First-principles data

Q: What does HSE03+SOC give for the (001) surface of SnCa2Ba [Cmcm] (9.0 Å thick film)?
A: The calculated Eg is 0.00 eV.

Task: estimate the HSEsol result for FeMn [P-3m1].
Answer: calculated Eg 0.00 eV

Q: What does HSE give for the (110) surface of BiInMg [F-43m] (9.9 Å thick film)?
A: The calculated Eg is 0.00 eV.

Task: estimate the r2SCAN+D3(BJ) result for the (100) surface of SnAgPd4 [C2/m] (12.6 Å thick film).
Answer: calculated Eg 0.00 eV

Task: estimate the r2SCAN+rVV10 result for PdCoLaP2 [P4/nmm].
Answer: calculated Eg 0.00 eV

Task: estimate the TASK result for Be2MgN2 [P-3m1].
Answer: calculated Eg 5.54 eV

Q: What does HSE give for LuYS3 [Cmcm]?
A: The calculated Eg is 1.58 eV.

Task: estimate the r²SCAN result for FeLaSi2 [Cmcm].
Answer: calculated Eg 0.00 eV

Q: What does DFT-LDA give for the (100) surface of Pd4Nb [I4/m] (9.4 Å thick film)?
A: The calculated Eg is 0.00 eV.

Q: What does HISS give for the (101) surface of Au2Ti [I4/mmm] (9.5 Å thick film)?
A: The calculated Eg is 0.00 eV.

Task: estimate the HSE result for BaMgCu2 [R-3m].
Answer: calculated Eg 0.00 eV

Q: What does N12 give for a (100) film of MgRuGa (about 10 Å thick (on the ordered crystal's own axes), with Zn for the outermost Ga)?
A: The calculated Eg is 0.00 eV.

Q: What does HISS give for Al2GaInB2Sb6 [C2]?
A: The calculated Eg is 0.63 eV.

Q: What does r²SCAN give for the (110) surface of Ir3CuAl4 [P4/mmm] (4.2 Å film)?
A: The calculated Eg is 0.00 eV.

Q: What does optB88-vdW give for Sc4IrCu2In [C2/m]?
A: The calculated Eg is 0.00 eV.

Task: estimate the r²SCAN result for the (10-10) surface of NiPtFe2 [R-3m] (5.3 Å thick film).
Answer: calculated Eg 0.00 eV

Q: What does r²SCAN give for Sc2Hf2Co3 [R-3m]?
A: The calculated Eg is 0.00 eV.

Q: What does r²SCAN give for the (110) surface of VTi2CN2 [I4/mmm] (8.3 Å thick film)?
A: The calculated Eg is 0.00 eV.

Q: What does HISS give for the (010) surface of BaVSn2F8 [P-1] (5.5 Å film)?
A: The calculated Eg is 3.21 eV.

Task: estimate the r2SCAN-L result for InAgAu [I4mm].
Answer: calculated Eg 0.00 eV

Q: What does HSE06+D3 give for AsSeBr [P21/m]?
A: The calculated Eg is 1.58 eV.

Q: What does MS-PBEl give for ZrAg3KS4 [P-43m]?
A: The calculated Eg is 1.65 eV.

Q: What does DFT-LDA give for Cd2ZnS3 [Cc]?
A: The calculated Eg is 1.07 eV.

Task: estimate the HSE result for the (11-20) surface of BeNaSb [P63/mmc] (6.2 Å thick film).
Answer: calculated Eg 1.46 eV